{"compound": "3-atom Au cluster on the hydroxylated m-HfO2 (-111) surface, with terminal and bridging OH coverages of 2.3 and 2.3 nm⁻²", "system": "lowest-energy geometry found, no chemical reaction with the support", "method": "rev-vdW-DF2", "remark": "the same calculation in r2SCAN+rVV10 missed its lab check", "energy released per atom when isolated adatoms aggregate into the cluster (positive if exothermic) [eV]": 1.03, "energy required to detach a single atom from the cluster onto the bare surface as an isolated adatom [eV]": 0.65, "energy per atom relative to the bulk metal [eV]": 1.36, "per-atom atomisation energy of the adsorbed cluster into gas-phase atoms, leaving the clean slab [eV]": 2.01}
{"compound": "cluster of 6 Nb atoms on Cu(100)", "system": "lowest-energy geometry found, no chemical reaction with the support", "method": "r²SCAN+rVV10", "remark": "this method missed its lab check", "energy released per atom when isolated adatoms aggregate into the cluster (positive if exothermic) [eV]": 1.81, "energy required to detach a single atom from the cluster onto the bare surface as an isolated adatom [eV]": 2.62, "energy per atom relative to the bulk metal [eV]": 1.23, "per-atom atomisation energy of the adsorbed cluster into gas-phase atoms, leaving the clean slab [eV]": 5.53, "E_4 + E_2 − E_N (adsorbed clusters, N the total number of atoms) [eV]": 1.70, "E_3 + E_3 − E_N (adsorbed clusters, N the total number of atoms) [eV]": 2.56}
{"compound": "a 3-atom Zn cluster on α-cristobalite SiO2(101) with 2.4 OSiMe3 and 2.4 OH per nm²", "system": "lowest form found, unreacted with the surface", "method": "rev-vdW-DF2", "remark": "the same calculation in r2SCAN+rVV10 missed its lab check; an atom lies within the surface; includes the cost of raising sunken adatoms to the surface", "energy released per atom when isolated adatoms aggregate into the cluster (positive if exothermic) [eV]": 0.02}
{"compound": "Bi_4 on ML 1T-PtSe2", "system": "lowest-energy geometry found, no chemical reaction with the support", "method": "DFT (PBEsol)", "remark": "the same calculation in r2SCAN+rVV10 missed its lab check", "energy released per atom when isolated adatoms aggregate into the cluster (positive if exothermic) [eV]": 1.65, "energy required to detach a single atom from the cluster onto the bare surface as an isolated adatom [eV]": 2.60, "per-atom atomisation energy of the adsorbed cluster into gas-phase atoms, leaving the clean slab [eV]": 2.53, "E_2 + E_2 − E_N (adsorbed clusters, N the total number of atoms) [eV]": 2.62}
{"compound": "Zn_n cluster (n = 2) on a clean wurtzite ZnO(10-10) slab", "system": "lowest-energy geometry found, no chemical reaction with the support", "method": "r²SCAN+rVV10", "remark": "this method missed its lab check", "energy released per atom when isolated adatoms aggregate into the cluster (positive if exothermic) [eV]": -0.07, "energy required to detach a single atom from the cluster onto the bare surface as an isolated adatom [eV]": -0.14, "energy per atom relative to the bulk metal [eV]": 0.66, "per-atom atomisation energy of the adsorbed cluster into gas-phase atoms, leaving the clean slab [eV]": 1.02}
{"compound": "a 6-atom Co cluster on bare monoclinic ZrO2(-111)", "system": "lowest form found, unreacted with the surface", "method": "rev-vdW-DF2", "remark": "the same calculation in r2SCAN+rVV10 missed its lab check; rests on an intact structure that is metastable against reacting with the surface", "energy released per atom when isolated adatoms aggregate into the cluster (positive if exothermic) [eV]": 1.66, "energy required to detach a single atom from the cluster onto the bare surface as an isolated adatom [eV]": 1.88}
{"compound": "Co_6 on clean IrO2(110)", "system": "lowest-energy geometry found, no chemical reaction with the support", "method": "r²SCAN+rVV10", "remark": "this method missed its lab check; may include a change of the surface itself; the thin slab distorts", "energy released per atom when isolated adatoms aggregate into the cluster (positive if exothermic) [eV]": 0.41, "energy required to detach a single atom from the cluster onto the bare surface as an isolated adatom [eV]": 0.27, "per-atom atomisation energy of the adsorbed cluster into gas-phase atoms, leaving the clean slab [eV]": 4.44, "E_4 + E_2 − E_N (adsorbed clusters, N the total number of atoms) [eV]": -0.01}
{"compound": "Cu_4 supported on non-terminated Ge(100) with a p(2×2) buckled-dimer structure", "system": "lowest-energy geometry found, no chemical reaction with the support", "method": "rev-vdW-DF2", "remark": "the same calculation in r2SCAN+rVV10 missed its lab check; an atom lies within the surface; may include a change of the surface itself; includes the cost of raising sunken adatoms to the surface; a cluster reacted with the surface in this method", "energy released per atom when isolated adatoms aggregate into the cluster (positive if exothermic) [eV]": -0.14}
{"compound": "a 3-atom Nb cluster on bare GaN(10-10)", "system": "lowest form found, unreacted with the surface", "method": "DFT (PBEsol)", "remark": "the same calculation in r2SCAN+rVV10 missed its lab check; the intact adatom is only metastable; the flat form isn't level", "energy released per atom when isolated adatoms aggregate into the cluster (positive if exothermic) [eV]": 0.44}
{"compound": "a 4-atom Mg cluster on Ag(111)", "system": "lowest form found, unreacted with the surface", "method": "DFT (PBEsol)", "remark": "the same calculation in r2SCAN+rVV10 missed its lab check", "energy released per atom when isolated adatoms aggregate into the cluster (positive if exothermic) [eV]": 0.04, "energy required to detach a single atom from the cluster onto the bare surface as an isolated adatom [eV]": 0.02, "energy per atom relative to the bulk metal [eV]": 0.05, "per-atom atomisation energy of the adsorbed cluster into gas-phase atoms, leaving the clean slab [eV]": 1.67, "E_2 + E_2 − E_N (adsorbed clusters, N the total number of atoms) [eV]": 0.30}
{"compound": "Mg_2 supported on non-terminated Si(100) with a p(2×2) buckled-dimer structure", "system": "lowest-energy geometry found, no chemical reaction with the support", "method": "HSE06+D3(BJ)//r²SCAN+rVV10", "remark": "the same calculation in r2SCAN+rVV10 missed its lab check; may include a change of the surface itself", "energy released per atom when isolated adatoms aggregate into the cluster (positive if exothermic) [eV]": -0.07, "energy required to detach a single atom from the cluster onto the bare surface as an isolated adatom [eV]": -0.14}
{"compound": "cluster of 5 Mg atoms on Al(111)", "system": "lowest-energy geometry found, no chemical reaction with the support", "method": "RPBE", "remark": "the same calculation in r2SCAN+rVV10 missed its lab check", "energy released per atom when isolated adatoms aggregate into the cluster (positive if exothermic) [eV]": 0.30, "energy required to detach a single atom from the cluster onto the bare surface as an isolated adatom [eV]": 0.41, "energy per atom relative to the bulk metal [eV]": 0.23, "per-atom atomisation energy of the adsorbed cluster into gas-phase atoms, leaving the clean slab [eV]": 1.11, "E_3 + E_2 − E_N (adsorbed clusters, N the total number of atoms) [eV]": 0.55}
{"compound": "Zn_2 on clean GaAs(110)", "system": "lowest-energy geometry found, no chemical reaction with the support", "method": "DFT (PBEsol)", "remark": "the same calculation in r2SCAN+rVV10 missed its lab check", "energy released per atom when isolated adatoms aggregate into the cluster (positive if exothermic) [eV]": -0.04, "energy required to detach a single atom from the cluster onto the bare surface as an isolated adatom [eV]": -0.08, "energy per atom relative to the bulk metal [eV]": 0.66, "per-atom atomisation energy of the adsorbed cluster into gas-phase atoms, leaving the clean slab [eV]": 0.93}
{"compound": "4-atom Zn nanocluster on Ru(0001) with O occupying 25% of the hcp hollows in a (2×2) superstructure", "system": "lowest-energy geometry found, no chemical reaction with the support", "method": "RPBE", "remark": "the same calculation in r2SCAN+rVV10 missed its lab check; a much lower form may have been missed; a larger cell may hold a lower, longer shape; rests on an intact structure that is metastable against reacting with the surface", "energy released per atom when isolated adatoms aggregate into the cluster (positive if exothermic) [eV]": 0.11, "energy required to detach a single atom from the cluster onto the bare surface as an isolated adatom [eV]": 0.21, "energy per atom relative to the bulk metal [eV]": -0.03, "per-atom atomisation energy of the adsorbed cluster into gas-phase atoms, leaving the clean slab [eV]": 0.77, "E_2 + E_2 − E_N (adsorbed clusters, N the total number of atoms) [eV]": 0.13}
{"compound": "6-atom Mn cluster on TiN(111) terminated by a complete F layer at the positions of the next N layer", "system": "lowest-energy geometry found, no chemical reaction with the support", "method": "r²SCAN+rVV10", "remark": "this method missed its lab check; a larger cell may hold a lower, longer shape; rests on an intact structure that is metastable against reacting with the surface; an idealized termination", "energy released per atom when isolated adatoms aggregate into the cluster (positive if exothermic) [eV]": 1.41, "energy required to detach a single atom from the cluster onto the bare surface as an isolated adatom [eV]": 1.87, "per-atom atomisation energy of the adsorbed cluster into gas-phase atoms, leaving the clean slab [eV]": 1.56, "E_4 + E_2 − E_N (adsorbed clusters, N the total number of atoms) [eV]": 2.40, "E_3 + E_3 − E_N (adsorbed clusters, N the total number of atoms) [eV]": 3.27}
{"compound": "cluster of 5 Nb atoms on Ir(111)", "system": "lowest-energy geometry found, no chemical reaction with the support", "method": "r²SCAN+rVV10", "remark": "this method missed its lab check", "energy released per atom when isolated adatoms aggregate into the cluster (positive if exothermic) [eV]": -0.34, "energy required to detach a single atom from the cluster onto the bare surface as an isolated adatom [eV]": -0.28, "energy per atom relative to the bulk metal [eV]": 0.02, "per-atom atomisation energy of the adsorbed cluster into gas-phase atoms, leaving the clean slab [eV]": 6.74, "E_3 + E_2 − E_N (adsorbed clusters, N the total number of atoms) [eV]": -0.12}
{"compound": "cluster of 5 Re atoms on Co(0001)", "system": "lowest-energy geometry found, no chemical reaction with the support", "method": "RPBE", "remark": "the same calculation in r2SCAN+rVV10 missed its lab check", "energy released per atom when isolated adatoms aggregate into the cluster (positive if exothermic) [eV]": 1.48, "energy required to detach a single atom from the cluster onto the bare surface as an isolated adatom [eV]": 1.62, "energy per atom relative to the bulk metal [eV]": 1.73, "per-atom atomisation energy of the adsorbed cluster into gas-phase atoms, leaving the clean slab [eV]": 5.31, "E_3 + E_2 − E_N (adsorbed clusters, N the total number of atoms) [eV]": 2.26}
{"compound": "Fe_5 cluster on 1L-WS2", "system": "lowest-energy geometry found, no chemical reaction with the support", "method": "rev-vdW-DF2", "remark": "the same calculation in r2SCAN+rVV10 missed its lab check", "energy released per atom when isolated adatoms aggregate into the cluster (positive if exothermic) [eV]": 1.00, "energy required to detach a single atom from the cluster onto the bare surface as an isolated adatom [eV]": 1.36, "energy per atom relative to the bulk metal [eV]": 2.08, "per-atom atomisation energy of the adsorbed cluster into gas-phase atoms, leaving the clean slab [eV]": 2.95}
{"compound": "Mn_4 cluster on the clean Ta-terminated θ-TaN(0001) surface", "system": "lowest-energy geometry found, no chemical reaction with the support", "method": "RPBE", "remark": "the same calculation in r2SCAN+rVV10 missed its lab check", "energy released per atom when isolated adatoms aggregate into the cluster (positive if exothermic) [eV]": 0.14, "energy required to detach a single atom from the cluster onto the bare surface as an isolated adatom [eV]": 0.07, "per-atom atomisation energy of the adsorbed cluster into gas-phase atoms, leaving the clean slab [eV]": 3.15, "E_2 + E_2 − E_N (adsorbed clusters, N the total number of atoms) [eV]": 0.84}
{"compound": "a 4-atom Pd cluster on Pt(111)", "system": "lowest form found, unreacted with the surface", "method": "r²SCAN+rVV10", "remark": "this method missed its lab check; the program warned about an electronic state", "energy released per atom when isolated adatoms aggregate into the cluster (positive if exothermic) [eV]": 0.19, "energy required to detach a single atom from the cluster onto the bare surface as an isolated adatom [eV]": 0.31, "per-atom atomisation energy of the adsorbed cluster into gas-phase atoms, leaving the clean slab [eV]": 3.97, "E_2 + E_2 − E_N (adsorbed clusters, N the total number of atoms) [eV]": 0.48}
{"compound": "W_2 on clean RuAl(110)", "system": "lowest-energy geometry found, no chemical reaction with the support", "method": "DFT (PBEsol)", "remark": "the same calculation in r2SCAN+rVV10 missed its lab check", "energy released per atom when isolated adatoms aggregate into the cluster (positive if exothermic) [eV]": 0.11, "energy required to detach a single atom from the cluster onto the bare surface as an isolated adatom [eV]": 0.22, "energy per atom relative to the bulk metal [eV]": 1.84, "per-atom atomisation energy of the adsorbed cluster into gas-phase atoms, leaving the clean slab [eV]": 7.30}
{"compound": "a 3-atom Mg cluster on bare CoSi2(111), ending in a Si-Co-Si trilayer", "system": "lowest form found, unreacted with the surface", "method": "RPBE", "remark": "the same calculation in r2SCAN+rVV10 missed its lab check", "energy released per atom when isolated adatoms aggregate into the cluster (positive if exothermic) [eV]": -0.33, "energy required to detach a single atom from the cluster onto the bare surface as an isolated adatom [eV]": -0.61, "energy per atom relative to the bulk metal [eV]": -0.66, "per-atom atomisation energy of the adsorbed cluster into gas-phase atoms, leaving the clean slab [eV]": 1.99}
{"compound": "4-atom In cluster on bare β-Si3N4(0001)", "system": "lowest-energy geometry found, no chemical reaction with the support", "method": "HSE06+D3(BJ)//r²SCAN+rVV10", "remark": "the same calculation in r2SCAN+rVV10 missed its lab check; the surface is metastable, as it has a lower form", "energy released per atom when isolated adatoms aggregate into the cluster (positive if exothermic) [eV]": 0.26, "per-atom atomisation energy of the adsorbed cluster into gas-phase atoms, leaving the clean slab [eV]": 3.33, "E_2 + E_2 − E_N (adsorbed clusters, N the total number of atoms) [eV]": -0.41}
{"compound": "cluster of 6 Ta atoms on Rh(111)", "system": "lowest-energy geometry found, no chemical reaction with the support", "method": "DFT (PBEsol)", "remark": "the same calculation in r2SCAN+rVV10 missed its lab check; a larger cell may hold a lower, longer shape", "energy released per atom when isolated adatoms aggregate into the cluster (positive if exothermic) [eV]": -0.18, "energy required to detach a single atom from the cluster onto the bare surface as an isolated adatom [eV]": 0.01, "energy per atom relative to the bulk metal [eV]": 0.41, "per-atom atomisation energy of the adsorbed cluster into gas-phase atoms, leaving the clean slab [eV]": 8.52, "E_4 + E_2 − E_N (adsorbed clusters, N the total number of atoms) [eV]": 0.37, "E_3 + E_3 − E_N (adsorbed clusters, N the total number of atoms) [eV]": 0.56}